crystal  space group  system  method  result
orthorhombic VWN2  Imm2  -1% isotropic strain within the (010) plane  DFT (PBEsol)  longest N bond length in the first coordination shell 2.110 Å; (010) out-of-plane strain 0.451 %
monoclinic Ge2SiN4  Cc  +0.75% isotropic strain within the (001) plane  DFT (PBEsol)  longest N bond length in the first coordination shell 1.880 Å; (001) out-of-plane strain -0.468 %
orthorhombic TaNbN2  Pmm2  -  DFT (PBEsol)  longest N bond length in the first coordination shell 2.234 Å
YInAlN3  Imm2  at 4 GPa  r2SCAN meta-GGA  longest N bond length in the first coordination shell 2.409 Å; ΔV/V -2.008 %
orthorhombic YScAl2N4  Pmm2  -3% strain applied along the [100] axis  DFT (PBEsol)  longest N bond length in the first coordination shell 2.318 Å; average transverse strain 0.604 %
orthorhombic Hf2Zr2NbC3N2  Imm2  -  r2SCAN meta-GGA  longest N bond length in the first coordination shell 2.346 Å
orthorhombic AlB7N8  Cmm2  -  PBE+D3(BJ)  longest N bond length in the first coordination shell 1.497 Å
In3AlN4  Pm  -3% biaxial strain in the (001) plane  r2SCAN meta-GGA  longest N bond length in the first coordination shell 2.223 Å; (001) out-of-plane strain 2.597 %
orthorhombic HfZrTi2N4  Pmmm  -0.8% isotropic strain within the (010) plane  DFT (PBE)  longest N bond length in the first coordination shell 2.224 Å; (010) out-of-plane strain 0.307 %
orthorhombic ZrTiNbN3  Imm2  -  DFT (PBE)  longest N bond length in the first coordination shell 2.283 Å
orthorhombic CrNb2CN2  Immm  +3.6% isotropic strain within the (001) plane  DFT (PBEsol)  longest N bond length in the first coordination shell 2.270 Å; (001) out-of-plane strain -2.616 %
monoclinic HfZr2N3  Cm  +1.2% strain applied along the [001] axis  r2SCAN meta-GGA  longest N bond length in the first coordination shell 2.335 Å; average transverse strain -0.325 %